DFT results

formula & symmetry & system & functional & vacuum work function [eV] \\
\hline
Ba2BiCu2S5 & C2/m & (010) surface, ending in Ba2BiCu2S5 over Ba2BiCu2S5 & r2SCAN & 4.22 \\
YScAg2Sn2 & P3m1 & (10-12) surface, ending in Ag over Sn & r2SCAN & 3.98 \\
ZrNiBi & F-43m & (111) surface, ending in Bi over Ni & r2SCAN & 4.76 \\
orthorhombic CaBi$_2$O$_5$(023) & Cmcm, no. 63 & terminated by O over O and O & r2SCAN & 4.81 \\
orthorhombic Co$_3$Ga(100) & Pmmn, no. 59 & terminated by Co$_3$Ga over Co$_3$Ga & r2SCAN & 4.90 \\
L12 Mn3Ge & Pm-3m & (110) surface, ending in MnGe over 2 Mn & r2SCAN & 4.01 \\
cubic Sc$_6$Ru$_7$Al$_{16}$(110) & Fm$\bar{3}$m, no. 225 & terminated by a half layer of Al over Sc$_2$Ru$_3$Al$_8$ & r2SCAN & 4.31 \\
triclinic Ba$_{10}$Cu$_5$O$_{17}$(001) & P$\bar{1}$, no. 2 & terminated by BaO over O (out of BaO) and Cu & r2SCAN & 3.55 \\
NbMo7 & P4/mmm & (001) surface, ending in NbMo over 2 Mo & r2SCAN & 3.74 \\
tetragonal MnFeAl$_4$(100) & P4/mmm, no. 123 & terminated by FeAl$_2$ over MnAl$_2$ & r2SCAN & 4.16 \\
tetragonal Nb$_2$RuB$_2$(001) & P4/mnc, no. 128 & terminated by 4 Nb over Ru & r2SCAN & 4.49 \\
type-I clathrate Ba$_4$Au$_3$Si$_{20}$(110) & - & terminated by a half layer of BaAu over Si & r2SCAN & 3.82 \\
FePd3 & I4/mmm & (001) surface, ending in FePd over 2 Pd & r2SCAN & 4.60 \\
monoclinic MgV$_6$O$_{15}$(201) & Cm, no. 8 & terminated by a half layer of O over V & r2SCAN & 6.35 \\
Rh2TeO6 & P42/mnm & (110) surface, ending in 3 O over Rh4Te2O6 & r2SCAN & 6.21 \\
ZrNi2 & Fd-3m & (110) surface, ending in half a plane of Ni over ZrNi & r2SCAN & 3.99 \\